At the PW6B95-D3(BJ)//ωB97X-D3(BJ) level, the gas-phase protolysis Si(CH3)3(N(CH3)2) + N2H4 → Si(CH3)2(N(CH3)2)(NHNH2) + CH4 (remark: the same calculation in ωB97M-V missed its lab check on activation energies) shows a H(TS) − H(separated reactants) at 298 K on the singlet (S = 0) surface of 188.3 kJ mol⁻¹. According to rev-vdW-DF2//PBE0-D3(BJ), the gas-phase reaction CH2CCHC(CH2)OH → CH2CCCCH2 + H2O (remark: the same calculation in ωB97M-V missed its lab check on main-group barriers) has an enthalpy barrier at 298 K for one step of 290.2 kJ mol⁻¹. At the RPBE//PBE0-D3(BJ) level, the gas-phase reaction SiCl3CH2CHCH2 → CH2CHCH2Cl + SiCl2 (remark: the same calculation in ωB97M-V missed its lab check on main-group barriers) shows an enthalpy barrier at 298 K for one step of 283.7 kJ mol⁻¹. According to ωB97M-V//ωB97X-D3(BJ), the gas-phase reaction Hf(CH3O)(MeCp)2(CH3) + B(OH)(OSiH3)2 → Hf(OB(OSiH3)2)(MeCp)2(CH3) + CH3OH (second reactant: a molecular model of boron's hydroxyl; surface modeled: silica) (remark: not checked against measurements) has a H(TS) − H(separated reactants) at 298 K on the singlet (S = 0) surface of -8.0 kJ mol⁻¹.